Calculated properties

According to DFT-PBE, a fcc nickel hydride(001) slab (d_slab = 11.2 Å) has a slab thickness between the outermost nuclei of 9.624 angstrom and a shortest interatomic distance of 1.770 angstrom.